DFT results

monoclinic NaInCl$_{2}$F$_{2}$ (space group P2/c, monoclinic) / r2SCAN meta-GGA / effective electron mass at 10° to the [101] direction 0.60 m₀ / conduction-band effective mass normal to that direction 0.56 m₀
monoclinic FrCuAu$_{2}$S$_{2}$ (space group C2/m, monoclinic) / r²SCAN+rVV10 / formation enthalpy -0.53 eV per atom
orthorhombic YZr$_{2}$Ga (space group Cmcm, orthorhombic) / r2SCAN meta-GGA / partial DOS of Y 4d states at E$_{F}$ per eV and Y atom 0.70 / partial DOS of Zr 4d states at E$_{F}$ per eV and Zr atom 1.03 / partial DOS of Ga 4s states at E$_{F}$ per eV and Ga atom 0.029 / partial DOS of Ga 4p states at E$_{F}$ per eV and Ga atom 0.66
Fe3Pd4 (space group C2/m) / r2SCAN meta-GGA (remark: metallic, and in good metals electrons carry most of the heat) / B/G 3.48 / longitudinal speed of sound 4.91 km s⁻¹ / shear sound velocity 2.24 km s⁻¹ / average sound velocity 2.52 km s⁻¹ / characteristic Debye temperature Θ 312 K / minimum lattice contribution to the thermal conductivity 0.90 W m-1 K-1
rhombohedral strontium (space group R$\bar{3}$m, rhombohedral) / r2SCAN meta-GGA / intensity reflection coefficient at 450 nm 62 % / intensity reflection coefficient at 550 nm 61 % / intensity reflection coefficient at 633 nm 62 % / intensity reflection coefficient at 650 nm 61 %
orthorhombic AuV$_{2}$S$_{4}$ (space group Imm2, orthorhombic) / HSE06 hybrid DFT / theoretical band gap 0.83 eV
triclinic Gd$_{2}$Mn$_{3}$Sb$_{4}$S$_{12}$ (space group P$\bar{1}$, triclinic) / r2SCAN meta-GGA / mean Bader charge on gadolinium atoms 1.94 e / mean Bader charge on manganese atoms 1.27 e / mean Bader charge on antimony atoms 1.29 e / mean Bader charge on sulfur atoms -1.07 e
orthorhombic RbBa$_{2}$ReN$_{4}$ (space group Pmn2$_{1}$, orthorhombic) / r2SCAN meta-GGA / formation enthalpy -0.86 eV per atom
cubic Sc$_{2}$RhAl (space group F$\bar{4}$3m, cubic) / r2SCAN meta-GGA / theoretical minimum direct band gap 0.95 eV
monoclinic Cs$_{3}$PaU$_{2}$Se$_{6}$ (space group C2/m, monoclinic) / HSE06 hybrid DFT / theoretical band gap 0.00 eV
triclinic C$_{2}$H$_{14}$F$_{2}$Fe$_{2}$N$_{2}$O$_{10}$S$_{2}$ (space group P$\bar{1}$, triclinic) / r²SCAN+U+rVV10 / mean Bader charge on fluorine atoms -0.80 e
monoclinic Cs$_{2}$Rb$_{3}$KBr$_{6}$ (space group C2/m, monoclinic) / r²SCAN+rVV10 shifted to the HSE06 gap / static index of refraction (electronic only) 1.61 / optical dielectric constant 2.59 / refractive index at 589 nm 1.63 / birefringence Δn at long wavelengths 0.001 / double refraction for 589 nm light 0.001 / constringence 38